Simulation summary

Hf₂SnN MAX phase by r²SCAN, for the best-conducting or the mean polarisation (remark: above a zero of ε1 at 1.99 eV that is too damped to count) => lowest plasmon resonance energy (max-conductivity or avg. polarization) 16.59 eV
La2Ag3Zn (space group Cm) by DFT (r2SCAN) => atomic volume 24 Å³/atom
Cu₆MnTaS₈ (space group F-43m) by DFT (r2SCAN) => D_calc 4.48 g/cm³, energy above the convex hull of competing phases 20 meV/atom, E_coh per atom 4.23 eV/atom
CaCu₃Ga₂ (space group P6/mmm) by DFT (r2SCAN) => bulk modulus K 93 GPa
LaO(O₂) (space group Cmcm) by r²SCANh => atomic volume 13 Å³/atom
praseodymium gallate (space group R-3c) by DFT (r2SCAN) (remark: 4f moments left out) => net magnetic moment μ 0.0 μB/atom
thallium hexafluoroantimonate (space group R-3m), (01-12) surface by r²SCAN+rVV10 => surface energy per unit area 0.2 J m⁻²
Sr2ZnS3 (space group Pnma) by DFT (r2SCAN) => electronic part of the relative permittivity at the r²SCAN level 4.86
CaPtAl (space group Pnma) by phonons alone in r²SCAN, at 300 K => mean free path of conduction electrons at 300 K with the r2SCAN meta-GGA 8.2 nm
gadolinium vanadate (space group I4₁/amd) by r²SCAN+U, under hydrostatic pressure => bulk modulus B under hydrostatic conditions 132 GPa
SbSiTe₃ (space group R3m) by r²SCAN+rVV10 => shear modulus μ 14 GPa, E-modulus 36 GPa
PZO (space group Amm2), (031) surface by DFT (r2SCAN) => surface energy per unit area 1.1 J m⁻²
chalcopyrite CuInS2 (space group I-42d) by DFT (r2SCAN) => electronic part of the relative permittivity at the r²SCAN level 9.19 [expt.: electronic permittivity = 6.3 (298 K, from refractive index squared)]
Mo₃Te₄ (space group R-3) by DFT (r2SCAN) => D_calc 7.17 g/cm³, energy above the convex hull of competing phases -42 meV/atom, E_coh per atom 4.01 eV/atom, DOS(E_F) 0.31 per eV per atom
Li₂Ni₁₂Si₇ (space group P-6) by DFT (r2SCAN) => formation enthalpy -0.5 eV/atom
Ca₄ZnO₅ (space group R-3m) by a fit to the RPA's screening (on r²SCAN's bands) => inverse range of the dielectric screening 1.45 Å⁻¹